Calculated properties

Q: What does HSE06 give for tin replacing aluminum in YScPt4Al2 in P-6m2 (1-in-8 replacement)?
A: The average DOS within approximately ±0.4 eV of the Fermi level is 0.423 states/eV per atom.